First-principles data

ScMoO4 (space group Pbcn) | the RPA on the spins' coupling (on r2SCAN+U's orbitals) (remark: too small to rank the orders) | RPA energy gain of ferromagnetic over antiparallel alignment: -1 meV per magnetic atom
Ir$_{5}$O$_{8}$ (space group P$\bar{1}$) | the learned potential PET-MAD, at its own relaxed structure and not DFT's | V$_{0}$ (MLIP-relaxed structure): 11.02 Å^3/atom | E$_{f}$ (MLIP energies, MLIP-relaxed geometries): -0.721 eV atom⁻¹ | ΔE$_{MLIP}$ vs. competing phases (all phases MLIP-relaxed): 152 meV atom⁻¹